compound; space group; system; theory; result
Cu3TaTe4; P-43m; (100) surface; r2SCAN+rVV10; surface energy 0.55 J/m²
ScSbO₄; No. 14; -; r2SCAN meta-GGA; max. principal κL (300 K, BTE, r2SCAN) 24.51 W/(m·K)